First-principles data

Ga2Al2AsSb3 (space group R3m), on the lattice of Ga2Al2PSb3 | HSE | calculated smallest direct gap 0.212 eV